Simulation summary

compound & space group & theory & result \\
\hline
In$_{4}$AsS$_{3}$ & I4/mmm, No. 139 & the RPA on formation and cohesion (on r2SCAN's orbitals) & RPA cohesive energy 3.08 eV/atom \\
LaPdBi & F$\bar{4}$3m, No. 216 & r2SCANh & atomic volume 27.5 Å³/atom \\
YPt$_{3}$Ge & P4mm, No. 99 & the RPA on formation and cohesion (on r2SCAN's orbitals) & RPA cohesive energy 5.90 eV/atom; random-phase-approximation (RPA) formation energy -0.93 eV/atom \\
Cu$_{2}$ZnCl$_{4}$ & I$\bar{4}$2m, No. 121 & HSE06 & calculated bandgap 3.18 eV \\
Zn$_{2}$SiTe$_{4}$ & I$\bar{4}$2m, No. 121 & r2SCAN+rVV10 & bulk modulus 36 GPa \\
CaNiIn$_{2}$ & Cmcm, No. 63 & r2SCAN & atomic volume 21.3 Å³/atom \\
BaSbF$_{5}$ & Pbcm, No. 57 & r2SCAN & E$_{f}$ -3.27 eV/atom \\
Ag$_{2}$BeSnSe$_{4}$ & I$\bar{4}$, No. 82 & HSE06 & calculated bandgap 1.41 eV \\